Simulation summary

compound  case  functional  remark  result
SiH2I2(ads) → SiH2I(ads) + I(ads) on Si-terminated tetragonal MoSi2(112)  -  RPBE//rev-vdW-DF2  -  E_TS − E(gas-phase reactant) 0.36 eV
splitting of chemisorbed SiBr3CH3 into adsorbed SiBr2CH3 and a bromine adatom on Si-terminated C54-type TiSi2(111)  -  RPBE//rev-vdW-DF2  -  E_TS − E(gas-phase reactant) 1.03 eV
surface reaction MoO2Br2_ads → MoOBr2_ads + O_ads on Mo(110) with 3.6 × 10¹⁴ cm⁻² of preadsorbed Br  1.12 nm² cell  RPBE//rev-vdW-DF2  the layer rearranges into a higher form than its reference, and a lower one may exist  E_TS − E(gas-phase reactant) -1.80 eV; E_TS(covered) − E_TS(clean), both relative to the gas phase 1.18 eV
the reaction Zn(C2H5)2* → Zn(C2H5)* + C2H5* on Ir(111) precovered with 11.6 F per nm²  1.03 nm² cell  rev-vdW-DF2  this method missed its lab check on clean surfaces' barriers; a reactant or product has no intact minimum; further bonds break past the saddle  E_TS − E(gas-phase reactant) -2.74 eV